Calculated properties

tetragonal W$_2$MoO$_9$ (space group P4/mmm); LDA; density of states within about 0.4 eV of the Fermi level: 0.234 states/eV per atom
triclinic SnGeSi$_2$O$_8$ (space group P1), +1.2% (001) biaxial strain; PBEsol; volume: 16 Å³ per atom
LaLuGa2O6 (space group P4/mmm); RPBE; computed smallest direct gap: 3.377 eV
monoclinic NaLiSb$_2$Se$_4$ (space group Cm); PET-OMat-S (machine-learned potential) (remark: without LO-TO splitting); highest zone-center phonon: 253 cm⁻¹
TlGa2P3 (space group I-4m2); r²SCAN+D3(BJ); volume: 22 Å³ per atom
cubic Ni (space group Im$\bar{3}$m), under 10 GPa; LDA; density of states within about 0.2 eV of the Fermi level: 1.730 states/eV per atom; mean Fermi velocity: 3.057 10⁵ m/s
orthorhombic HfTi$_2$MoO$_8$ (space group Imm2); HSE06; magnetic moment: 0.2 μB per atom
orthorhombic In$_7$AlAs$_8$ (space group Pmm2), +1.5% (001) biaxial strain; PBEsol; energy relative to the unstrained cell: 2.589 meV/atom; mean in-plane stress, positive in tension: 1.010 GPa
orthorhombic NiNb$_2$S$_5$ (space group Cmcm), -2.25% (010) biaxial strain; LDA; computed band gap: 0.0 eV
trigonal Mg$_2$Zn$_4$S$_5$Se (space group P3m1); HSE06@PBE; computed band gap: 2.8 eV
TiNbAl2 (space group Pmmm); PBEsol; volume: 16 Å³ per atom
orthorhombic Au$_4$PbSnP$_4$ (space group Amm2), -1.5% (001) biaxial strain; PBE; volume: 21 Å³ per atom
tetragonal HfNbC$_2$ (space group P4/mmm); WC; density of states within about 0.2 eV of the Fermi level: 0.305 states/eV per atom; mean Fermi velocity: 6.980 10⁵ m/s
Ge2InSbTe5 (space group Cm); r2SCAN; formation energy: -0.1 eV per atom
chalcopyrite CuGaSe$_2$, under 1 GPa; HSE06; computed band gap: 1.2 eV; vs measured: CuGaSe2 (chalcopyrite, I-42d) at ambient pressure: band gap = 1.68 eV
Al3P2As (space group Imm2), -2.25% uniaxial strain along [001]; GFN1-xTB (tight binding); volume: 21 Å³ per atom
monoclinic Al$_3$B$_5$N$_8$ (space group C2); PET-OMat-S (machine-learned potential); volume: 9 Å³ per atom
orthorhombic SbAlPAs (space group Pmm2); PBEsol (remark: doubtful); mean Fermi velocity: 6.380 10⁵ m/s
orthorhombic VNbO$_4$ (space group Cmmm); MACE-MPA-0 (machine-learned potential); volume: 12 Å³ per atom
monoclinic GaSc$_2$BN$_4$ (space group Pm); PET-MAD-S 1.6 (machine-learned potential); volume: 12 Å³ per atom
orthorhombic BaCu$_2$SnSe$_4$ (space group Ama2), -2.4% equibiaxial strain in (100), other strain components zero; PBE; mean distance to the nearest neighbour: 2.562 Å; shortest distance from Se to its first shell of neighbours: 2.422 Å; longest distance from Se to its first shell of neighbours: 2.605 Å
BiLaO3 (space group Pmm2); SevenNet-0+D3(BJ) (machine-learned potential); formation energy: -2.3 eV per atom
tetragonal MoTiN$_2$ (space group P4/mmm); PW91+SOC; density of states within about 0.2 eV of the Fermi level: 0.581 states/eV per atom; mean Fermi velocity: 5.475 10⁵ m/s
trigonal GeSb$_2$Te$_4$; RPBE (remark: doubtful); density of states within about 0.2 eV of the Fermi level: 0.306 states/eV per atom
tetragonal Rb$_4$KNaAu$_2$O$_2$ (space group P4/mmm); HSE03; computed band gap: 1.2 eV
trigonal Ba$_2$NF (space group P$\bar{3}$m1); PBE; formation energy: -1.8 eV per atom
monoclinic Pt$_3$Pd$_4$NiSi$_8$ (space group Pm); LDA; lattice constant a: 5.492 Å; lattice constant b: 3.486 Å; lattice constant c: 11.85 Å; density: 9.478 g/cm³; mean distance to the nearest neighbour: 2.386 Å; β of the conventional cell: 90.09 °
InGa2AlSb4 (space group Pmm2), -0.75% biaxial strain in the (100) plane; PBEsol; energy relative to the unstrained cell: 1.154 meV/atom; mean in-plane stress, positive in tension: -0.781 GPa
cubic K$_2$RbScCl$_6$ (space group Fm$\bar{3}$m); r2SCAN; volume: 34 Å³ per atom
trigonal GaAlN$_2$ (space group P3m1), +1% [11$\bar{2}$0] uniaxial strain; GW (G₀W₀@PBEsol); computed band gap: 4.2 eV
orthorhombic CoPd$_3$Ni$_2$ (space group Amm2); PBE; volume: 13 Å³ per atom
YPd2Si2 (space group I4/mmm); PBE; density of states within about 0.2 eV of the Fermi level: 0.492 states/eV per atom; shear modulus (Hill average): 53.62 GPa; Young's modulus (Hill average): 141.7 GPa; elastic constant C11: 196.1 GPa; elastic constant C12: 69.63 GPa; elastic constant C13: 113.9 GPa